First-principles data

With PBE, we obtain for LiAuPbN2 (space group P-4m2) (remark: without LO-TO splitting) a maximum zone-center phonon frequency (no LO-TO splitting) of 427 cm⁻¹.
As measured, unstrained S2Sn (berndtite, P-3m1) has a band gap of 2.1 eV. With PBEsol+D3, we obtain for 2H-S$_{2}$Sn (+3% biaxial strain in (0001), no Poisson relaxation) a calculated band gap of 0.93 eV.
Calculations on PbSi$_{5}$Sn$_{2}$ (space group Cmm2) with r2SCAN yield a volume of 25.6 Å3/atom.
With PBE, we obtain for CuFPSn (space group P4/mmm) a heat of formation of -0.67 eV atom⁻¹.
With GW (G0W0@PBEsol), we obtain for CsNbO$_{3}$ (space group Amm2) a calculated band gap of 5.73 eV.
With PET-OMat-S (machine-learned potential), we obtain for ClCu$_{2}$N (space group C2) an incompressibility of 81 GPa.
With SevenNet-0 (machine-learned potential), we obtain for Ge$_{2}$NiTi (space group Pmn2$_{1}$) ([100] axis strained uniaxially by -2.25%) (remark: doubtful: it relaxed to a cell whose proportions differ from the given one's by over 8%) an energy relative to the unstrained structure of 2.007 meV per atom and a σ$_{uniaxial}$ (tensile > 0) of -1.902 GPa.
Calculations on V4Ni4SnSi3 (space group P-43m) with LDA (remark: doubtful: it includes the strain energy of another functional's geometry) yield a heat of formation of -0.26 eV atom⁻¹.